{"formula": "LuNaSe₂", "sg": "No. 166", "case": "(112̄0) surface, 10.0 Å thick layer", "xc": "TM", "remark": "doubtful: it includes the strain energy of another functional's geometry", "specific surface energy [J/m2]": 0.89}
{"formula": "AgS₂Y", "sg": "No. 12", "case": "(1 1 0) surface, 11.5 Å thick layer", "xc": "DFT-LDA", "remark": "doubtful: it includes the strain energy of another functional's geometry", "specific surface energy [J/m2]": 0.74}